Computed values

## a Si dangling bond (backed by three O) with added H near the interface of SiO2 on Si(001) (model 4), 3.8 Å into the amorphous SiO2 from interface 1
DFT-HSE06 results
remark: one site in one model; a lower structure may be missing; this method missed its lab check
energy of the passivation reaction with respect to free H₂ molecules, for a Fermi level at the center of the Si bandgap (negative values exothermic): -1.31 eV

## Fe_Ga with an additional H near the a-SiO₂/a-InGaZnO₄ interface, model 2, 4.1 Å into the amorphous InGaZnO4 from interface 1
DFT-r2SCAN results
remark: one site in one model; not checked against measurements
passivation reaction energy referenced to H₂ molecules, with the Fermi level at mid-gap of amorphous InGaZnO₄ (negative = exothermic): -1.54 eV

## an O vacancy with added H near the interface of amorphous Al2O3 on amorphous InGaZn4O7, 0.7 Å into the amorphous Al2O3 from interface 1
DFT-r2SCAN results
remark: one site in one model; includes a wider rearrangement of the stack; a lower structure may be missing; the passivant doesn't stay bonded at the defect; its depth differs with its charge; not checked against measurements
passivation reaction energy referenced to H₂ molecules, with the Fermi level at mid-gap of amorphous InGaZn₄O₇ (negative = exothermic): -1.69 eV

## H-decorated O vacancy near the interface of amorphous HfO₂ on amorphous In₃GaZn₂O₈, 0.0 Å into the amorphous HfO2 from interface 2
DFT-HSE06 results
remark: one site in one model; includes a wider rearrangement of the stack; a lower structure may be missing; the passivant doesn't stay bonded at the defect; not checked against measurements
passivation reaction energy referenced to H₂ molecules, with the Fermi level at mid-gap of amorphous In₃GaZn₂O₈ (negative = exothermic): -1.89 eV

## H-decorated O vacancy near the interface of amorphous Al₂O₃ on amorphous InGaZnO₄, 2.4 Å into the amorphous InGaZnO4 from interface 1
DFT-r2SCAN results
remark: one site in one model; a nearby site is lower; a lower state of another sort isn't counted; a lower structure may be missing; the passivant doesn't stay bonded at the defect; includes a wider rearrangement of the stack; not checked against measurements
passivation reaction energy referenced to H₂ molecules, with the Fermi level at mid-gap of amorphous InGaZnO₄ (negative = exothermic): -1.84 eV

## an O vacancy with added H near the interface of amorphous HfO2 on amorphous InGa3Zn2O8, 1.0 Å into the amorphous HfO2 from interface 1
DFT-HSE06 results
remark: one site in one model; includes a wider rearrangement of the stack; a lower structure may be missing; the passivant doesn't stay bonded at the defect; not checked against measurements
passivation reaction energy referenced to H₂ molecules, with the Fermi level at mid-gap of amorphous InGa₃Zn₂O₈ (negative = exothermic): -1.68 eV